Computed values

r²SCAN+rVV10 predicts that a cubic Mg$_2$Ge(110)/hexagonal MoTe$_2$(0001) junction, coincidence cell 2 has an interfacial work of separation of 0.369 J m-2, a shortest nearest-neighbour distance across the interface of 3.11 Å and an interfacial dipole of -0.100 eV.
HSE06 with r²SCAN's spin-orbit shift gives a vertical Mg(OH)$_2$/GaGeTe heterostructure of monolayers a computed E$_g$(GaGeTe) of 1.58 eV and a computed E$_g$(Mg(OH)$_2$) of 4.69 eV.